First-principles data

When Ag₂CrF₆ [No. 1] is calculated with r²SCAN+U, the highest magnetic moment on any atom is 2.15 μB, the spontaneous magnetization is 0.18 T and the E(lowest non-FM order) − E(FM) is 5 meV per magnetic atom. When Hf₂Os₅B₂ [No. 123] is calculated with DFT (r2SCAN), the highest magnetic moment on any atom is 0.65 μB, the spontaneous magnetization is 0.01 T and the absolute value of the spin polarization at E_F is 26 %. We ran DFT (r2SCAN) on La₃NiO₆ [No. 10] (remark: the magnetic order is undecided) and found that its highest magnetic moment on any atom is 0.76 μB, its spontaneous magnetization is 0.08 T and its E(lowest non-FM order) − E(FM) is 0.0 meV per magnetic atom. We ran r²SCAN+U+rVV10 on VTcCl₆ [No. 162] and found that its highest magnetic moment on any atom is 2.17 μB, its spontaneous magnetization is 0.00 T and its E(lowest non-FM order) − E(FM) is -109 meV per magnetic atom. When WMn₅B₄ [No. 92] is calculated with DFT (r2SCAN), the highest magnetic moment on any atom is 2.31 μB, the spontaneous magnetization is 1.28 T, the absolute value of the spin polarization at E_F is 34 % and the E(lowest non-FM order) − E(FM) is 78 meV per magnetic atom. We ran r²SCAN+U on KCoO₂ [No. 92] and found that its highest magnetic moment on any atom is 2.70 μB, its spontaneous magnetization is 0.00 T and its E(lowest non-FM order) − E(FM) is -238 meV per magnetic atom. When Fe₂O₃ [No. 36] is calculated with PBE+U, the highest magnetic moment on any atom is 3.51 μB, the spontaneous magnetization is 0.00 T and the E(lowest non-FM order) − E(FM) is -400 meV per magnetic atom. Experiment gives Fe2O3 (hematite, R-3c) an ordered moment of 4.9 μB (for Fe, bulk). Experiment gives Fe2O3 (maghemite) a saturation magnetisation of 0.54 T. When Cr₅F₁₃ [No. 12] is calculated with hybrid DFT (HSE06), the highest magnetic moment on any atom is 2.91 μB, the spontaneous magnetization is 0.00 T and the E(lowest non-FM order) − E(FM) is -100 meV per magnetic atom. When FeIrO₄ [No. 14] is calculated with r²SCAN+U, the highest magnetic moment on any atom is 3.91 μB, the spontaneous magnetization is 0.00 T, the absolute value of the spin polarization at E_F is 0.0 % and the E(lowest non-FM order) − E(FM) is -73.8 meV per magnetic atom. When CeGdSc₂O₆ [No. 11] is calculated with r²SCAN+U (remark: the magnetic order is undecided), the highest magnetic moment on any atom is 6.85 μB, the spontaneous magnetization is 0.00 T and the E(lowest non-FM order) − E(FM) is -1 meV per magnetic atom. When DyYFe₂O₆ [No. 26] is calculated with r²SCAN+U (remark: 4f moments left out), the highest magnetic moment on any atom is 3.94 μB, the spontaneous magnetization is 0.00 T and the E(lowest non-FM order) − E(FM) is -206 meV per magnetic atom. When Ba₃Fe₂O₆ [No. 44] is calculated with r²SCAN+U, the highest magnetic moment on any atom is 3.83 μB, the spontaneous magnetization is 0.00 T and the E(lowest non-FM order) − E(FM) is -8 meV per magnetic atom. When MnMoF₆ [No. 148] is calculated with DFT (PBE), the highest magnetic moment on any atom is 4.15 μB, the spontaneous magnetization is 0.27 T, the absolute value of the spin polarization at E_F is 100 % and the E(lowest non-FM order) − E(FM) is 14 meV per magnetic atom. We ran DFT (r2SCAN) on EuTl₃ [No. 12] and found that its highest magnetic moment on any atom is 6.96 μB, its spontaneous magnetization is 0.00 T, its absolute value of the spin polarization at E_F is 0.0 % and its E(lowest non-FM order) − E(FM) is -14 meV per magnetic atom. We ran DFT (r2SCAN) on CoCuAl₂ [No. 225] and found that its highest magnetic moment on any atom is 0.93 μB, its spontaneous magnetization is 0.00 T, its absolute value of the spin polarization at E_F is 0.0 % and its E(lowest non-FM order) − E(FM) is -42 meV per magnetic atom. We ran DFT (r2SCAN) on CoRhO(PO4) [C2/c] and found that its highest magnetic moment on any atom is 2.51 μB, its spontaneous magnetization is 0.00 T and its E(lowest non-FM order) − E(FM) is -28 meV per magnetic atom. We ran r²SCAN+rVV10 on TcBr₄ [No. 139] and found that its highest magnetic moment on any atom is 2.27 μB, its spontaneous magnetization is 0.25 T, its absolute value of the spin polarization at E_F is 100 % and its E(lowest non-FM order) − E(FM) is 56 meV per magnetic atom. We ran r²SCAN+D3 on GdSI [No. 59] and found that its highest magnetic moment on any atom is 6.96 μB, its spontaneous magnetization is 0.00 T and its E(lowest non-FM order) − E(FM) is -3 meV per magnetic atom. We ran DFT (r2SCAN) on SrFe₂O₅ [No. 55] and found that its highest magnetic moment on any atom is 2.97 μB, its spontaneous magnetization is 0.00 T and its E(lowest non-FM order) − E(FM) is -103 meV per magnetic atom. We ran r²SCAN+U on MnSeO₃ [No. 9] and found that its highest magnetic moment on any atom is 4.24 μB, its spontaneous magnetization is 0.00 T and its E(lowest non-FM order) − E(FM) is -13.9 meV per magnetic atom. When MnSeO3 (perovskite, Pnma) is measured, the ordered moment is 4.64 μB (for Mn, 2.6 K, neutron powder diffraction). We ran DFT (r2SCAN) on Gd₂MnTe₄ [No. 227] and found that its highest magnetic moment on any atom is 7.07 μB, its spontaneous magnetization is 0.90 T and its E(lowest non-FM order) − E(FM) is 8 meV per magnetic atom. We ran r²SCAN+U on NaCrF₃ perovskite [No. 2] (remark: the magnetic order is undecided) and found that its highest magnetic moment on any atom is 3.11 μB, its spontaneous magnetization is 0.73 T and its E(lowest non-FM order) − E(FM) is 0.0 meV per magnetic atom. When Ti₂Fe₃BiSb [No. 227] is calculated with DFT (PBEsol), the highest magnetic moment on any atom is 0.99 μB, the spontaneous magnetization is 0.00 T, the absolute value of the spin polarization at E_F is 0.0 % and the E(lowest non-FM order) − E(FM) is -13 meV per magnetic atom. We ran DFT (r2SCAN) on VRhPd₂ [No. 63] and found that its highest magnetic moment on any atom is 0.70 μB, its spontaneous magnetization is 0.05 T and its absolute value of the spin polarization at E_F is 59 %.